Simulation summary

We ran DD-RSH-CAM on Zr-site Li in HfZrO$_{4}$ (HZO) (P$\bar{1}$) (ordered alloy) and found that its transition level above valence band (-1/-3) is 2.43 eV and its transition level below conduction band (-1/-3) is 4.10 eV. When Ge-site Au in alpha-quartz germania is calculated with hybrid DFT (HSE06) (remark: not converged with the cell's size; spin-orbit coupling matters here, and is left out; less sure for a partly filled d or f shell; a charge may not be stable; the host's gap may be too narrow), the transition level above valence band (+2/+1) is 1.65 eV and the transition level below conduction band (+2/+1) is 3.93 eV. When In-site Ba in InAl$_{7}$N$_{8}$ (Cm) (ordered alloy) is calculated with hybrid DFT (HSE06) (remark: a charge may not be stable; the host's gap may be too narrow; not checked against measurements), the transition level above valence band (+3/+1) is 0.08 eV and the transition level below conduction band (+3/+1) is 4.46 eV. When the complex formed by N-site O and Ga-site Li in wurtzite gallium(III) nitride (total spin moment of 2 μB in the +1 charge state and 1 μB in the 0 charge state) is calculated with DFT (r2SCAN) (remark: one charge would lose its carrier to a band; this method missed its lab check), the transition level above valence band (+1/0) is -0.10 eV and the transition level below conduction band (+1/0) is 2.46 eV.